DFT results

According to vdW-DF-C09, Fe$_7$Co intermetallic in Pmmm, #47 (remark: doubtful) has an electronic DOS in a window of about ±0.2 eV centered on the Fermi energy of 1.266 states/eV per atom, a spin polarization near the Fermi level of -1.17 % and a maximum spin magnetic moment on a single atom of 1.798 Bohr magnetons.